crystal	system	functional	remark	result
the reaction CCCC* → CCC* + C* on Al-terminated Al3Ta(110)	-	harmonic transition-state theory on r²SCAN+rVV10//rev-vdW-DF2	the same calculation in rev-vdW-DF2 missed its lab check on barriers	lg(k_fwd/s⁻¹) at 200 °C -1.1; lg(k_fwd/s⁻¹) at 300 °C 1.5; lg(k_fwd/s⁻¹) at 400 °C 3.3; common logarithm of the rate constant of the back reaction in s⁻¹ per site, at 300 °C and unit coverages -5.9
CH3CH2C* → CH3CHC* + H* on Si-terminated TiSi(210) (b < c < a)	-	harmonic transition-state theory on r²SCAN+rVV10//rev-vdW-DF2	the same calculation in rev-vdW-DF2 missed its lab check on barriers	lg(k_fwd/s⁻¹) at 200 °C 7.8; lg(k_fwd/s⁻¹) at 300 °C 8.8; lg(k_fwd/s⁻¹) at 400 °C 9.4; common logarithm of the rate constant of the back reaction in s⁻¹ per site, at 300 °C and unit coverages 10.2
the reaction CH3CC* + O* → CH2CC* + OH* on W(110)	-	harmonic transition-state theory on RPBE//rev-vdW-DF2	-	base-10 logarithm of the per-site forward rate constant in s⁻¹ at 200 °C and unit coverages -5.8; base-10 logarithm of the per-site forward rate constant in s⁻¹ at 300 °C and unit coverages -2.6; base-10 logarithm of the per-site forward rate constant in s⁻¹ at 400 °C and unit coverages -0.3; common logarithm of the rate constant of the back reaction in s⁻¹ per site, at 300 °C and unit coverages 10.6
splitting of CH3C(C)CHC(C)CH2* into co-products CH3C(C)CH* and CH2CC* on the (10-15) face of ruthenium	-	harmonic transition-state theory on rev-vdW-DF2	this method missed its lab check on barriers	lg(k_fwd/s⁻¹) at 200 °C 1.1; lg(k_fwd/s⁻¹) at 300 °C 3.3; lg(k_fwd/s⁻¹) at 400 °C 4.9; common logarithm of the rate constant of the back reaction in s⁻¹ per site, at 300 °C and unit coverages 4.2
bond-breaking step that turns adsorbed CH3CHCH2 into adsorbed CH2CHCH2 plus hydrogen adatom on Co/Si-terminated CoSi2(110)	-	harmonic transition-state theory on optB88-vdW//rev-vdW-DF2	the same calculation in rev-vdW-DF2 missed its lab check on barriers	lg(k_fwd/s⁻¹) at 200 °C 3.0; lg(k_fwd/s⁻¹) at 300 °C 4.7; lg(k_fwd/s⁻¹) at 400 °C 6.0; common logarithm of the rate constant of the back reaction in s⁻¹ per site, at 300 °C and unit coverages 9.2; common logarithm of the reaction probability per molecule striking the surface from the gas at 300 °C -1.0
reaction Mo(NH2)* → Mo* + NH2* on Mo/N-terminated β-Mo2N(001)	-	harmonic transition-state theory on r²SCAN+rVV10//rev-vdW-DF2	the same calculation in rev-vdW-DF2 missed its lab check on barriers	lg(k_fwd/s⁻¹) at 200 °C 4.4; lg(k_fwd/s⁻¹) at 300 °C 5.8; lg(k_fwd/s⁻¹) at 400 °C 6.9; common logarithm of the rate constant of the back reaction in s⁻¹ per site, at 300 °C and unit coverages 11.0
the reaction H2O* + I* → HI* + OH* on Si-terminated MnP-type RhSi(011) (axes b < a < c)	-	harmonic transition-state theory on r²SCAN+rVV10//rev-vdW-DF2	the same calculation in rev-vdW-DF2 missed its lab check on barriers; a lower minimum lies just before the saddle; the saddle is mainly another motion than the bond's breaking	base-10 logarithm of the per-site forward rate constant in s⁻¹ at 200 °C and unit coverages 8.0; base-10 logarithm of the per-site forward rate constant in s⁻¹ at 300 °C and unit coverages 8.7; base-10 logarithm of the per-site forward rate constant in s⁻¹ at 400 °C and unit coverages 9.3
reaction Al(acac)(CH3)* → Al(acac)* + CH3* on Mo(110)	acac: acetylacetonate	harmonic transition-state theory on r²SCAN+rVV10//rev-vdW-DF2	the same calculation in rev-vdW-DF2 missed its lab check on barriers	lg(k_fwd/s⁻¹) at 200 °C 1.0; lg(k_fwd/s⁻¹) at 300 °C 3.0; lg(k_fwd/s⁻¹) at 400 °C 4.4; common logarithm of the rate constant of the back reaction in s⁻¹ per site, at 300 °C and unit coverages 4.3
reaction Ni(EtCp)* + H* → Ni* + EtCpH* on Ni(111)	EtCpH: 1-ethylcyclopentadiene	harmonic transition-state theory on rev-vdW-DF2	this method missed its lab check on barriers; only an estimate, as no saddle converged	base-10 logarithm of the per-site forward rate constant in s⁻¹ at 200 °C and unit coverages -0.6; base-10 logarithm of the per-site forward rate constant in s⁻¹ at 300 °C and unit coverages 1.8; base-10 logarithm of the per-site forward rate constant in s⁻¹ at 400 °C and unit coverages 3.5; common logarithm of the rate constant of the back reaction in s⁻¹ per site, at 300 °C and unit coverages 10.5
CH3CH2CH2CH* → CH3CH2CH2C* + H* on Ir(111)	-	harmonic transition-state theory on RPBE//rev-vdW-DF2	the saddle is mainly another motion than the bond's breaking	lg(k_fwd/s⁻¹) at 200 °C 11.8; lg(k_fwd/s⁻¹) at 300 °C 11.9; lg(k_fwd/s⁻¹) at 400 °C 12.0; common logarithm of the rate constant of the back reaction in s⁻¹ per site, at 300 °C and unit coverages 2.6
CH2N* → HCN* + H* on Cu(111)	-	harmonic transition-state theory on optB88-vdW//rev-vdW-DF2	the same calculation in rev-vdW-DF2 missed its lab check on barriers	lg(k_fwd/s⁻¹) at 200 °C 2.3; lg(k_fwd/s⁻¹) at 300 °C 4.3; lg(k_fwd/s⁻¹) at 400 °C 5.8; common logarithm of the rate constant of the back reaction in s⁻¹ per site, at 300 °C and unit coverages 7.2
elementary step AlH(CH3)2F* + IrF5* → Al(CH3)2F* + IrHF5* on Al/Ir-terminated IrAl(110)	-	harmonic transition-state theory on rev-vdW-DF2	this method missed its lab check on barriers; a bond is so stretched that an adsorbate may be little more than its pieces; only an estimate, as no saddle converged	base-10 logarithm of the per-site forward rate constant in s⁻¹ at 200 °C and unit coverages 2.8; base-10 logarithm of the per-site forward rate constant in s⁻¹ at 300 °C and unit coverages 4.6; base-10 logarithm of the per-site forward rate constant in s⁻¹ at 400 °C and unit coverages 5.9